Simulation summary

AlCu4Ni [P4/mmm]; r²SCAN+rVV10; E_form -0.1 eV atom⁻¹
CuGe2RuSr [I-4m2]; PBEsol; E_form -0.4 eV atom⁻¹
CrW2 [C2/m]; TPSS (remark: doubtful: it includes the strain energy of another functional's geometry); E_form 0.1 eV atom⁻¹
AuGeZr4 [I422]; HSE06; E_form -0.5 eV atom⁻¹
CaCdYZn [P4mm]; LDA; E_form -0.4 eV atom⁻¹
I6MgTh [P-31m]; LDA; E_form -1.5 eV atom⁻¹
VNiSi [C2/m]; PBEsol; E_form -0.5 eV atom⁻¹
ordered In0.6Al0.4N [I-4m2]; r2SCAN; E_form -0.6 eV atom⁻¹
B2BaIr2 [Fddd]; r2SCAN; E_form -0.6 eV atom⁻¹
ZnPdAu6 [I4/mmm]; SCAN (remark: doubtful: it includes the strain energy of another functional's geometry); E_form -0.1 eV atom⁻¹
RuTaW2 [C2/m]; SevenNet-l3i5 (machine-learned potential); E_form -0.1 eV atom⁻¹
Au4Co3 [I4/mmm]; PBEsol; E_form 0.2 eV atom⁻¹
BaCoNiSb2 [I-4m2]; PBEsol; E_form -0.4 eV atom⁻¹
Al2La2S [R-3m]; PBEsol; E_form -1.1 eV atom⁻¹
Cd2Be2STe3 [P3m1]; HSE06; E_form -0.4 eV atom⁻¹
Ag2RhCu [P4mm]; TPSS; E_form 0.1 eV atom⁻¹
orthorhombic BeN2Si [Pna2_1]; SevenNet-0 (machine-learned potential); E_form -1.3 eV atom⁻¹
AsCdCl6Tl [P312]; LDA; E_form -1.0 eV atom⁻¹
BiCdCl6In [P312]; HSE06; E_form -1.1 eV atom⁻¹
GaTiZn [P-6m2]; MS2; E_form -0.4 eV atom⁻¹
Ag2CdGeTe4 [I-42m]; r2SCAN; E_form -0.2 eV atom⁻¹
AsIn7Sb6 [R3m]; MS1 (remark: doubtful: it includes the strain energy of another functional's geometry); E_form -0.1 eV atom⁻¹
Cs2MgPbS2Se2 [C2]; optB86b-vdW; E_form -1.0 eV atom⁻¹
LaAgCuGa3 [P-6m2]; LAK (remark: doubtful: it includes the strain energy of another functional's geometry); E_form -0.4 eV atom⁻¹
Al3AsIn3P5 [Cm]; HSE06; E_form -0.5 eV atom⁻¹
Ga3AlNSb2As [Pm]; optB88-vdW (remark: doubtful: it includes the strain energy of another functional's geometry); E_form -0.2 eV atom⁻¹
Ta6RuCo [Pm-3]; r2SCAN; E_form -0.2 eV atom⁻¹
Al2CuIr2NiTi2 [P-4m2]; MS-PBEl; E_form -0.8 eV atom⁻¹
In6As5Sb [Pmm2]; PBEsol; E_form -0.2 eV atom⁻¹
Ag2S4SiZn [Pmn2_1]; LDA (remark: doubtful: it includes the strain energy of another functional's geometry); E_form -0.5 eV atom⁻¹
AgCu2Zn3 [P4/mmm]; PBEsol; E_form -0.1 eV atom⁻¹
ordered AlTeBr0.25Cl0.25I0.5 [P1]; vdW-DF3-opt1; E_form -0.8 eV atom⁻¹